Ag$_2$Al$_2$STe$_3$ (space group C2) by PET-OMAD-S (machine-learned potential) -> compression modulus 49 GPa
Rb$_2$LaOsO$_6$ (space group Fm-3m) by GGA-PBEsol -> compression modulus 117 GPa